Calculated properties

rev-vdW-DF2 predicts that the band of the O-H stretch of weakly hydrogen-bonded OH bonded to Si (one mode per cell) at the reacting site after the step Ga-O-H* + HfCl4 → Ga-O-HfCl3* + HCl (earlier: GaMe3 binds at O-H and loses Me as CH4, then H2O replaces the grafted group's Me with OH, releasing CH4 (twice)) on α-cristobalite SiO2(101) with 4.9 single silanols per nm² (1.6 nm² cell) (remark: not checked against measurements; the product may have lower forms) has an infrared intensity (per cell, field normal to the surface) of 18 km/mol.